1. bare W(110) slab, reaction Hf(MeCp)2Me(OMe) → C14H19HfO* + H* (by C-H scission; Hf(MeCp)2Me(OMe) = methoxo(methyl)bis(methylcyclopentadienyl)hafnium) at a full inhibitor layer of 3-hexyne (bound by hexyne → C6H9* + ½ H2; 3.4 per nm²), 1.48 nm² periodic slab, gas held at 10 Pa: transition-state theory on optB88-vdW//r2SCAN+rVV10 (remark: not checked against measurements; a product has no bond to the surface, and might desorb; with estimated vibrations) base-10 logarithm of the reverse rate coefficient in s⁻¹ at 250 °C 4.7
2. h-BN [P63/mmc], interstitial Li: HSE06 (remark: a lower state may be missing; the host's gap may be too narrow; this method missed its lab check) trap level Et − Ev (0/+) 5.23 eV, trap depth Ec − Et (0/+) 0.29 eV
3. cleavage of hydrogen from surface-bound SiHCH3, with SiCH3 and H both staying adsorbed, on C54-TiSi2(111) terminated by silicon: RPBE//rev-vdW-DF2 activation energy (Ea) relative to the adsorbed reactant state 0.54 eV
4. unmodified copper (111), ordered monolayer of the phosphonic acid C6H6F9O3P (R-PO(OH)2 → RPO3H* + ½ H2, R = 1H,1H,2H,2H-perfluorohexyl): optB88-vdW on rev-vdW-DF2 geometries (remark: this kind of calculation missed its lab check) most favourable monolayer density in terms of energy per molecule (of 2.6, 3.04 and 3.64) 3.64 molecules/nm²
5. formation of MoNF3* and H* from Mo(NH)F3* on the Mo/N-terminated β-Mo2N(001) slab: rev-vdW-DF2 (remark: this method puts whole depositions too far uphill) ΔEr (each adsorbed species calculated separately) 0.02 eV
6. AlN [P63mc], wurtzite structure, in tension along [10-10], other stresses relaxed: RPBE σ_true at 15% tensile strain 37.9 GPa, σ_true at 16.2% tensile strain 39.5 GPa, σ_true at 16.9% tensile strain 39.8 GPa, σ_true at 17.2% tensile strain 39.6 GPa
7. OH-terminated α-cristobalite SiO2(101) bearing 4.9 single Si–OH groups per square nanometer, O atom (in C2H8GaHfO3; bonded to H, Hf and Ga) of the adsorbed product of the step Hf-O-H* + GaMe3 → Hf-O-GaMe2* + CH4 (earlier: HfCl4 binds at O-H and loses Cl as HCl, then H2O replaces the grafted group's Cl with OH, releasing HCl (three times)), surface coverage 0.61 nm⁻²: HSE06 ΔSCF on r2SCAN+rVV10 geometries (remark: its lab check passed, but had no case like this; the product may have lower forms) O 1s binding energy (referenced to the vacuum level of the adsorbate-free surface, calibrated to one measured line) 538.26 eV, O 1s BE shift from the substrate signal 0.31 eV
8. a-InGaZnO4 (cooling rate 3 K/ps), O atom (bonded to 1 In, 1 Ga and 1 Zn; 3.49 Å from the defect) at an O vacancy holding one H (charge -1; as H on metal; the missing O was bonded to 1 Ga and 2 Zn; nearest metals Ga at 1.8 Å, Zn at 2.0 Å, Zn at 2.7 Å, Ga at 3.0 Å and Ga at 3.3 Å): r²SCAN (remark: not checked against measurements; a learned potential made the glass; metals trap two of the electrons, and in HSE06 such forms are almost never as stable as charge +1; includes a lasting rearrangement of the glass; without the cell's charged background, about 0.2 eV higher per unit of positive charge; with the core hole its sign may differ) initial-state O 1s core-level binding energy shift relative to the O average in the defect-free film -0.67 eV, initial-state ΔBE(O 1s) vs. the same atom without the defect -0.24 eV
9. NiCl2(10-14) facet, reaction Ni* + 2 Cl* + CH3CN(g) → Ni vacancy + NiCl2(CH3CN)(g) at a top Ni atom (originally bonded to 5 Cl), cell area 1.44 nm²: HSE06-D3(BJ)//r2SCAN+rVV10 (remark: not checked against measurements) overall reaction energy per atom removed 2.35 eV
10. Ta(CH3)3Cl* → Ta(CH3)3* + Cl* on the Si-terminated TaSi2(10-12) surface: harmonic transition-state theory on optB88-vdW//rev-vdW-DF2 (remark: the same calculation in rev-vdW-DF2 missed its lab check on barriers; the surface itself rearranges) base-10 logarithm of the per-site reverse rate constant in s⁻¹ at 300 °C and unit coverages 3.6
11. amorphous In-Ga oxide (In:Ga = 1:2), In atom (bonded to 5 O; 3.02 Å from the defect) at interstitial H (charge -1; as H on metal; nearest metals In at 1.8 Å, In at 2.0 Å, Ga at 2.8 Å, In at 3.0 Å and In at 3.6 Å): r²SCAN (remark: such values missed their lab check, which had only other elements; a learned potential made the glass; usually not the lowest form at this charge; includes a lasting rearrangement of the glass) ¹¹⁵In NMR quadrupolar coupling parameter C_Q 161 MHz, quadrupolar asymmetry 0.63
12. β-Si3N4, C replacing N neighboring C replacing Si, charge +2, C1 but nearly Cs symmetry, local vibrational mode: the 2nd highest of 3: HSE06 at r2SCAN's lattice harmonic wavenumber 1325 cm^-1